Computed values

B2 RhAl (space group Pm-3m), -3% biaxial strain in the (110) plane
functional: r2SCAN meta-GGA
density of states within about 0.2 eV of the Fermi level: 0.274 states/eV per atom
mean Fermi velocity: 5.610 10⁵ m/s
energy relative to the unstrained cell: 33.89 meV/atom
mean in-plane stress, positive in tension: -14.64 GPa